DFT results

wurtzite gallium mononitride, (B_Ga + Beᵢ) complex, charge-state-specific ground-state geometry | DFT-HSE06 (remark: not checked against measurements) | relaxation volume for q = +2, EF at the VBM -1.8 Å^3 | defect relaxation volume in charge state +2 at EF = E_CBM 10.4 Å^3 | rate of change of the formation energy with equibiaxial tensile strain in (001), charge +2, Fermi level at the top of the valence band -46 meV/% | dE_f/dε for uniaxial stress ∥ [100] (ε > 0 in tension, q = +2, EF = E_VBM, min. over orientations) -44 meV/% | max ∂E_form/∂ε for [100] uniaxial stress, tension positive, maximum taken over orientations, charge state q = +2, εF = VBM 41 meV/%
quartz (silicon(IV) oxide) in P3₂21, No. 154, (C_Si + Hf_Si) complex, charge-state-specific ground-state geometry | DFT-r2SCAN (remark: not checked against measurements) | relaxation volume for q = +1, EF at the VBM 14.3 Å^3 | defect relaxation volume in charge state +1 at EF = E_CBM 29.2 Å^3
Ni₂Al₃ in P3̄m1, No. 164, V_Al–I complex, minimum-energy Al position, I coordination: 5 Ni + 6 Al | DFT-r2SCAN (remark: rough, from a coarse k-mesh) | Ω_rel 10.2 Å^3
alpha-germanium, Tc_Ge defect, charge-state-specific ground-state geometry | DFT-r2SCAN | defect relaxation volume for q = 0 -0.1 Å^3 | lower bound over defect orientations of the formation energy change per unit tensile biaxial strain in the (001) plane, defect charge 0 -4 meV/% | (dE_f/dε_∥)_max over orientations, (001) biaxial strain, tension positive, q = 0 10 meV/% | rate of change of the formation energy with uniaxial-stress tensile strain along [110], q = 0, lowest value over orientations -2 meV/% | rate of change of the formation energy with uniaxial-stress tensile strain along [110], q = 0, highest value over orientations 5 meV/%
Ru (elemental ruthenium) in P6₃/mmc, No. 194, (Nᵢ + V_Ru) complex | DFT-r2SCAN | relaxation volume in a 216-site supercell 2.2 Å^3 | distance from the point-defect atom to the closest ruthenium atom 1.97 Å | d(N–vac) 1.76 Å | QTAIM charge of the N defect atom -1.04 e
zinc-blende GaAs in F-43m, Se on As's site next to interstitial H, in its lowest form at each charge | DD-r²SCAN (remark: the pair may not be bound) | relaxation volume for q = +2, EF at the VBM 18.3 Å^3 | defect relaxation volume in charge state +2 at EF = E_CBM 54.6 Å^3 | minimum dE_f/dε over defect orientations for biaxial tensile strain in the (001) plane, q = +2, EF at the VBM -99 meV/% | max. slope of formation energy vs. (001) biaxial tensile strain across orientational variants of the defect, q = +2, EF = VBM -96 meV/% | dE_f/dε for uniaxial stress ∥ [110] (ε > 0 in tension, q = +2, EF = E_VBM, min. over orientations) -63 meV/% | max ∂E_form/∂ε for [110] uniaxial stress, tension positive, maximum taken over orientations, charge state q = +2, εF = VBM -34 meV/%
cubic boron monoarsenide in F4̄3m, No. 216, (Si_B + V_B) complex, charge-state-specific ground-state geometry | DFT-r2SCAN (remark: not checked against measurements) | relaxation volume for q = -2, EF at the VBM 11.4 Å^3 | defect relaxation volume in charge state -2 at EF = E_CBM 13.7 Å^3 | minimum dE_f/dε over defect orientations for biaxial tensile strain in the (001) plane, q = -2, EF at the VBM -157 meV/% | max. slope of formation energy vs. (001) biaxial tensile strain across orientational variants of the defect, q = -2, EF = VBM -147 meV/% | dE_f/dε for uniaxial stress ∥ [110] (ε > 0 in tension, q = -2, EF = E_VBM, min. over orientations) -85 meV/% | max ∂E_form/∂ε for [110] uniaxial stress, tension positive, maximum taken over orientations, charge state q = -2, εF = VBM -62 meV/%
monoclinic HfO2 in P21/c, In on Hf's site next to N on O's site, in its lowest form at each charge | DD-r²SCAN (remark: not checked against measurements) | relaxation volume for q = +3, EF at the VBM 9.2 Å^3 | defect relaxation volume in charge state +3 at EF = E_CBM 13.0 Å^3